Simulation summary

Q: What does r2SCAN give for Bi2LaLi (space group P4/nmm) (+1.5% uniaxial deformation along [110])?
A: The σ (uniaxial, tension positive) is 1.191 GPa.

Task: estimate the rev-vdW-DF2 result for ordered PbS0.125Se0.875 (space group Amm2) (+2% uniaxial deformation along [100]).
Answer: σ (uniaxial, tension positive) 2.264 GPa

Task: estimate the rev-vdW-DF2 result for PdSSe (space group P21/c) (uniaxial strain ∥ [001]: +2%, transverse dimensions constant).
Answer: σ (uniaxial, tension positive) 2.766 GPa

Q: What does PBEsol give for Zr6FeTe2 (space group P-62m) (+1.5% uniaxial strain along [1-100]) (remark: doubtful)?
A: The σ (uniaxial, tension positive) is 2.256 GPa.

Task: estimate the LDA result for Ge2Si (space group Pmn21) (-4.5% uniaxial deformation along [001]).
Answer: σ (uniaxial, tension positive) -4.208 GPa

Q: What does PBEsol give for GeN4Si2 (space group P21/m) (+1.6% uniaxial deformation along [010])?
A: The σ (uniaxial, tension positive) is 6.879 GPa.

Q: What does PBEsol give for NiPdSi2 (space group P21) (uniaxial strain ∥ [001]: -2.25%, transverse dimensions constant) (remark: doubtful)?
A: The σ (uniaxial, tension positive) is -5.019 GPa.

Task: estimate the PBEsol result for Ba4O10PtTi2 (space group Cmce) (+3% uniaxial deformation along [010]).
Answer: σ (uniaxial, tension positive) 3.161 GPa

Q: What does PBE give for O5Ta2 (space group Cmmm) (+1.5% uniaxial deformation along [001])?
A: The σ (uniaxial, tension positive) is 9.590 GPa.

Task: estimate the PBEsol result for B2CNi2Y (space group I4/mmm) (-1% uniaxial deformation along [001]) (remark: doubtful).
Answer: σ (uniaxial, tension positive) -1.904 GPa

Q: What does vdW-DF-cx give for Ga2AlSb3 (space group Imm2) (+3% uniaxial strain along [100])?
A: The σ (uniaxial, tension positive) is 2.084 GPa.

Q: What does LDA give for AlCuPt2 (space group P4/mmm) (+1.5% uniaxial deformation along [110]) (remark: doubtful)?
A: The σ (uniaxial, tension positive) is 3.370 GPa.